Simulation summary

Calculations on C on Si's site next to F on C's site in 4H-SiC [P63mc] (on the hexagonal site of Si and the quasi-cubic site of C, net spin 0 μB at charge +3 and 1 μB at charge +2, in a metastable form at charge +3) with HISS yield a generalised configuration coordinate offset ΔQ between the +3 and +2 charge states of 0.65 amu^½ Å and a maximum atomic displacement between charge states +3 and +2 of 0.07 Å. With HSE06, we obtain for Ta on Al's site in α-Al2O3 [R-3c] (net spin 0 μB at charge +2 and 1 μB at charge +1) a generalised configuration coordinate offset ΔQ between the +2 and +1 charge states of 1.20 amu^½ Å and a maximum atomic displacement between charge states +2 and +1 of 0.10 Å. With HISS, we obtain for Si_Hf–Vac_O in monoclinic HfO2 (3-coordinate O site, mean O–Hf bond length 2.08 Å, spin-only moments 1 μB (charge +1) and 0 μB (charge 0), charge 0 in a higher-lying local minimum) (remark: one charge is never the lowest (negative U)) a generalised configuration coordinate offset ΔQ between the +1 and 0 charge states of 3.75 amu^½ Å and a maximum atomic displacement between charge states +1 and 0 of 0.21 Å. With r2SCAN, we obtain for the point defect Se_O in monoclinic ZrO2 [P21/c, monoclinic] (on O bonded to 3 Zr at 2.09 Å on average, magnetization 1 μB per cell at charge +3 and 0 μB per cell at charge +2) (remark: it has rearranged away from the named sites; one charge is never the lowest (negative U)) a generalised configuration coordinate offset ΔQ between the +3 and +2 charge states of 2.11 amu^½ Å and a maximum atomic displacement between charge states +3 and +2 of 0.21 Å.